Simulation summary

formula  symmetry  system  functional  remark  result
monoclinic SnGeSiN4  Pm  substitutional carbon impurity at the nitrogen site (C_N) (site 8 of 8), 12.5% C doping  r2SCAN  -  total spin magnetic moment of the cell 1 μB; largest local magnetic moment (spin contribution) 0.445 μB
Al2O3  R3m  N substituting for O (site 2 of 3), 1 in 21  PBEsol  -  total spin magnetic moment of the cell 0.999 μB; largest local magnetic moment (spin contribution) 0.459 μB
tetragonal NaAg2SbS4  I-42m  neutral sodium-on-antimony antisite defect (Na_Sb), 32-atom simulation cell  vdW-DF  doubtful  total spin magnetic moment of the cell 4 μB; largest local magnetic moment (spin contribution) 0.509 μB
YGaAlN3  Cm  Zn substituting for Al, 1 in 6  PBE  doubtful: the moment doesn't fit the electron count, so bands are partly filled on this k-mesh  total spin magnetic moment of the cell 0.886 μB; largest local magnetic moment (spin contribution) 0.174 μB
Cu2O  P42/nnm  Mn substituting for Cu, under -1.5% of biaxial strain in the (001) plane, 1 in 16  PBEsol  -  total spin magnetic moment of the cell 4.031 μB
tetragonal SrCaF4  P4/mmm  substitutional bismuth impurity at the calcium site (Bi_Ca), substitution level 1/4  PBE  -  total spin magnetic moment of the cell 1 μB; largest local magnetic moment (spin contribution) 0.326 μB
tetragonal Li4SrSe2I2  P4/mmm  substitutional sulfur impurity at the iodine site (S_I) (4-fold site), substitution level 1/8  PBEsol  -  total spin magnetic moment of the cell 0.926 μB; largest local magnetic moment (spin contribution) 0.212 μB
ilmenite-type ZnSnO3  -  substitutional bismuth impurity at the tin site (Bi_Sn), substitution level 1/8  LDA  doubtful  total spin magnetic moment of the cell 0.926 μB
orthorhombic Al6P2AsSb3  Pmm2  neutral vacant antimony site (Va_Sb) (site 3 of 3), 48-atom simulation cell  PBEsol  doubtful: the moment doesn't fit the electron count, so bands are partly filled on this k-mesh  total spin magnetic moment of the cell 0.852 μB; largest local magnetic moment (spin contribution) 0.056 μB
cubic MgZnAl4O8  F-43m  neutral vacant aluminum site (Va_Al), 28-atom simulation cell  PBE+D3  -  total spin magnetic moment of the cell 3 μB; largest local magnetic moment (spin contribution) 0.401 μB
monoclinic LuScSi2O7  C2  substitutional calcium impurity at the scandium site (Ca_Sc), substitution level 1/4  RPBE  -  total spin magnetic moment of the cell 0.998 μB; largest local magnetic moment (spin contribution) 0.121 μB
rock-salt BaO  Fm-3m  neutral Ba vacancy, 32-atom cell  r2SCAN  -  total spin magnetic moment of the cell 1.999 μB; largest local magnetic moment (spin contribution) 0.252 μB
monoclinic InAl3NAs3  Cm  neutral vacant arsenic site (Va_As) (site 1 of 2), 32-atom simulation cell  PBEsol  doubtful  total spin magnetic moment of the cell 0.334 μB; largest local magnetic moment (spin contribution) 0.021 μB
monoclinic Ge3Si3N8  C2  neutral vacant nitrogen site (Va_N) (site 4 of 4), 28-atom simulation cell  r²SCAN+D3(BJ)  -  total spin magnetic moment of the cell 1 μB; largest local magnetic moment (spin contribution) 0.238 μB
hexagonal CsMgCl3  P63/mmc  neutral Mg vacancy, 30-atom cell  LDA  doubtful: the moment doesn't fit the electron count, so bands are partly filled on this k-mesh  total spin magnetic moment of the cell 1.793 μB; largest local magnetic moment (spin contribution) 0.222 μB
rhombohedral InGaZnO4  R3m  substitutional nitrogen impurity at the oxygen site (N_O) (next to 1 Ga and 3 In), substitution level 1/16  PBEsol  -  total spin magnetic moment of the cell 1 μB; largest local magnetic moment (spin contribution) 0.482 μB